Simulation summary

crystal; space group; case; method; calculated E_g [eV]; observed
CaWS₄; I4₁/a; -; HSE06; 1.65; -
3R-silver gallate; -; -; M06; 2.81; band gap = 2.38 eV (α, delafossite)
Ba₂AgO₂I; R3̄m; -; DSH; 4.93; -
ordered PbSe₀.₈Te₀.₂; Immm; -; SCAN+rVV10; 0.36; -
Sn₂HfSiO₆; R3; -; evGW0@r²SCAN; 3.41; -
silver tetrathiotungstate; I4̄2m; -; DD-r²SCANH; 2.44; -
Si₅C; P3m1; +1.6% biaxial strain in (0001), no Poisson relaxation; optPBE-vdW; 0.00; -
CdSnBi₂; I4̄2d; -; MS-B86bl; 0.00; -
cadmium(II) telluride; C2; -; TASK; 1.25; CdTe (phase not stated): band gap = 1.44 eV (298 K, one of two phases listed, phase not identified)
ordered CdSe₀.₅Te₀.₅; Pmmn; -; HSE06; 0.00; -
SrTiO3; P21/m; -3% uniaxial strain along [001]; HISS; 6.62; unstrained SrTiO3 (Pm-3m): band gap = 3.2 eV (298 K)
SrZn₅; P6/mmm; constrained to the SrPt₅ lattice; HSE06; 0.00; -